DFT results

Within PET-OMAD-S (machine-learned potential), ordered Sn0.2Si0.8 in #166 is found to have a formation enthalpy of 0.11 eV per atom.